DFT results

amorphous W70Si30 by DFT (r2SCAN) (remark: a learned potential made the glass) -> mass density 14.976 g/cm^3, average coordination number 12.297, mean bond distance 2.800 Å, formation energy per atom 0.148 eV/atom
a-Ta₀.₈₂Ti₀.₁₈O₂.₄₁ by r2SCAN+rVV10 (remark: a learned potential made the glass) -> mass density 6.95 g/cm^3